Formula; Symmetry; Theory; Result
Ti24ZnCu3Se48Br; Pm; r2SCAN+rVV10; "theoretical density 4.79 g/cm^3; E_hull (compound itself excluded from the hull) 30 meV atom⁻¹; E_coh per atom 4.63 eV atom⁻¹; density of states at the Fermi energy 0.36 per eV per atom"
GaBe2GeSiN5; Cmc2_1; r2SCAN; "theoretical density 4.63 g/cm^3; E_hull (compound itself excluded from the hull) 53 meV atom⁻¹; E_coh per atom 5.24 eV atom⁻¹"